DFT results

Si, substitutional S atom, defect charge +2, local symmetry Td
functional: DFT-r2SCAN
⟨d(S–Si)⟩ (defect S, 4 neighbors, 64-site cell, 1 k-point): 2.432 angstrom
net μ_spin: 0 μB